Calculated properties

crystal; symmetry; case; method; remark; result
Hf8CN7; #10; neutral native N interstitial (N_i), 32-atom cell, from the pure elements; PET-OMat-S (machine-learned potential); -; ΔE_f 2.3 eV
GdAgGe; #189; -; HSE06; -; "N(E) within ~0.4 eV of E_F 0.127 states/eV per atom; near-E_F spin polarization 6.58 %; maximum atom-resolved spin moment 7.089 Bohr magnetons"
ZrGe2Si3N8; #9; neutral antisite Si on the Ge sublattice (Si_Ge) (site 1 of 2), 28-atom cell; r²SCAN+D3(BJ)-ATM; -; "computed maximum gap around the Fermi energy 3.462 eV; computed HOMO-LUMO gap 3.462 eV"
NaC2O2; #14; N substitutional on O (N_O) (4-fold site), 12.5% N; TM; -; "net spin magnetic moment per cell 1 Bohr magnetons; maximum atom-resolved spin moment 0.396 Bohr magnetons"
ordered HgS0.125Te0.875; #42; neutral native Hg interstitial (Hg_i), 32-atom cell, from the pure elements; r²SCAN; -; ΔE_f 1.3 eV
Sc6As2S; #12; -; BEEF-vdW; -; N(E) within ~0.4 eV of E_F 0.959 states/eV per atom
Nb4V2CN5; #156; neutral O interstitial (O_i), 48-atom cell, from the pure elements; SOGGA; doubtful: it includes the strain energy of another functional's geometry; ΔE_f 3.0 eV
ordered Hf1.5Ti0.5N; #38; -; r²SCAN; -; N(E) within ~0.4 eV of E_F 0.413 states/eV per atom
SrPdP; #194; -; BLYP; -; computed band gap 0.0 eV
Sr4Zn2N2AsP; #6; -; GGA-PBEsol; -; "average distance d_avg from As to the 2 nearest atoms 2.429 angstrom; average distance d_avg from P to the 2 nearest atoms 2.376 angstrom"
Nb3Mo2CrC5N; Cm; -; HSE06; "not the ground state; doubtful: the cell isn't fully relaxed"; E_form -0.1 eV atom⁻¹
Lu5Si3; #193; -; GGA-PBEsol; -; N(E) within ~0.4 eV of E_F 0.548 states/eV per atom
Mg3Y3AuAgCu; #143; neutral B interstitial (B_i), 27-atom cell; r²SCAN; -; maximum host-atom displacement 0.273 angstrom
L12 FePd3; #221; Be substitutional on Pd (Be_Pd), 1 in 24; r²SCAN+rVV10; -; "N(E) within ~0.4 eV of E_F 0.690 states/eV per atom; near-E_F spin polarization -46.02 %; net spin magnetic moment per cell 34.85 Bohr magnetons; maximum atom-resolved spin moment 3.604 Bohr magnetons"
In2Ge; Fm-3m; (110) surface, 11.9 Å film; WC; -; WF 4.0 eV
HfSiC2; #186; Sn substitutional on Si (Sn_Si) (site 2 of 2), 1 in 12; HSE12; -; "computed maximum gap around the Fermi energy 1.890 eV; computed HOMO-LUMO gap 1.890 eV"